* Si at the C site near the SiO2/polar 4H-SiC interfaces, model no. 3, 6.4 Å deep in 4H-SiC from interface 1, SiO2 on the (0001) Si face, 4-fold Si-coordinated site: DFT-HSE06 (remark: one site in one model) total spin magnetization in charge state +2 0.00 Bohr magnetons, shortest interatomic distance from the Si atom to a bonded neighbor, Si, charge state +2 2.175 Å, IAO charge of the Si atom, charge state +2 -0.01 e
* N on O's site near the interface of monoclinic HfO2(001) on amorphous SiO2, at a depth of 0.5 Å inside the monoclinic HfO2, measured from interface 2, bonded to 2 Hf and 1 Si: DFT-HSE06 (remark: one site in one model) total spin magnetization in charge state +1 0.00 Bohr magnetons, shortest bond distance from the N atom, to a neighbouring Si, charge state +1 1.661 Å, IAO charge of the N atom, charge state +1 -1.04 e